| crystal | system | method | remark | result |
|---|---|---|---|---|
| TiO₂/SnO₂ superlattice (rutile phase, (101) stacking) | fully relaxed P21/c cell, repeat of 2 + 1 cation layers | r2SCAN+rVV10 | not checked against measurements; the rutile cell can't hold a distortion that may lower it | ⟨Ti–X⟩ bond length 1.950 Å; minimum bond length around Ti 1.887 Å; effective coordination number (ECN) of titanium 5.6; largest titanium shift from the ideal position 0.15 Å; ⟨Sn–X⟩ bond length 2.048 Å; minimum bond length around Sn 2.027 Å |
| rutile-phase TiO₂ doped substitutionally with 1 Ga in place of Ti and interstitially with 1 Li per 8 formula units | lowest-energy configuration in the search, zero-stress geometry, symmetry P1̄ | r2SCAN+rVV10 | not checked against measurements | ⟨Ti–X⟩ bond length 1.948 Å; minimum bond length around Ti 1.827 Å; effective coordination number (ECN) of titanium 5.7; largest titanium shift from the ideal position 0.26 Å; ⟨Ga–X⟩ bond length 1.990 Å; minimum bond length around Ga 1.941 Å |
| α-PbO₂-type (TiO₂)_16 cell with 1 Ti → Sn | C2 symmetry, relaxed to zero stress | r2SCAN+rVV10 | not checked against measurements; the α-PbO2-type cell's phonons weren't tested | ⟨Ti–X⟩ bond length 1.941 Å; effective coordination number (ECN) of titanium 5.5; ⟨Sn–X⟩ bond length 2.041 Å; effective coordination number (ECN) of tin 5.9 |
| Sn-substituted brookite TiO₂ (1 Sn replacing Ti per 8 formula units) | P1 symmetry, relaxed to zero stress | r2SCAN+rVV10 | not checked against measurements; the brookite cell's phonons weren't tested | ⟨Ti–X⟩ bond length 1.945 Å; effective coordination number (ECN) of titanium 5.7; ⟨Sn–X⟩ bond length 2.040 Å; effective coordination number (ECN) of tin 6 |
| Al-doped, O-deficient anatase TiO₂ (4 Al_Ti + 2 V_O in 16 f.u.) | lowest-energy configuration in the search, zero-stress geometry, symmetry P1̄ | r2SCAN+rVV10 | not checked against measurements; a lower form of the anatase cell exists | ⟨Ti–X⟩ bond length 1.917 Å; effective coordination number (ECN) of titanium 5.3; ⟨Al–X⟩ bond length 1.837 Å; effective coordination number (ECN) of aluminum 4.9 |
| anatase TiO2 with 2 La for Ti and 1 Mo for Ti in 8 formula units | lowest arrangement found, stress-free, space group P1 | r2SCAN+rVV10 | not checked against measurements; the anatase cell is probably only metastable; the anatase cell is partly reconstructed | ⟨Ti–X⟩ bond length 1.925 Å; effective coordination number (ECN) of titanium 5.3; ⟨La–X⟩ bond length 2.426 Å; effective coordination number (ECN) of lanthanum 6.5; ⟨Mo–X⟩ bond length 1.838 Å; effective coordination number (ECN) of molybdenum 4.9 |
| rutile TiO2 with 2 Sc for Ti and 1 O vacancy in 8 formula units | lowest arrangement found, (110) film clamped to the lattice of MoO2, space group Cm | r2SCAN+rVV10 | not checked against measurements; for one orientation of the dopants | ⟨Ti–X⟩ bond length 1.895 Å; minimum bond length around Ti 1.710 Å; effective coordination number (ECN) of titanium 4.9; largest titanium shift from the ideal position 0.53 Å; ⟨Sc–X⟩ bond length 2.042 Å; minimum bond length around Sc 2.027 Å |
| (Zn, W) co-doped rutile TiO₂ with 1 Zn and 1 W on Ti sites in 8 formula units | most stable configuration found, cell and ions fully relaxed, Cm symmetry | r2SCAN+rVV10 | not checked against measurements; functionals give different space groups | ⟨Ti–X⟩ bond length 1.943 Å; minimum bond length around Ti 1.815 Å; effective coordination number (ECN) of titanium 5.6; largest titanium shift from the ideal position 0.16 Å; ⟨W–X⟩ bond length 1.902 Å; minimum bond length around W 1.805 Å |